DFT results

When Pb2ZrO6 (space group Pbcn) is calculated with DFT (r2SCAN), the density is 8.35 g/cm³, the energy above competing phases is 23 meV/atom and the cohesive energy is 5.02 eV/atom. When TmTiGe (space group P4/nmm) is calculated with DFT (r2SCAN), the density is 7.91 g/cm³, the energy above competing phases is -52 meV/atom and the states at Fermi level is 0.40 per eV per atom.